Simulation summary

a free-standing (112) film of 8 cation layers cut from tetragonal (P42/nmc) Hf0.5Zr0.5O2, indexed on a 3.6 × 3.6 × 5.2 Å cell, Hf and Zr in alternate planes, with 3 NH3 taken up on each face per 37 Å² cell
functional: one-shot HSE06 on r²SCAN+rVV10 orbitals and geometries
remark: not checked against measurements
E_rel of the parent crystal (reference: bulk monoclinic P21/c): 125.9 meV per cation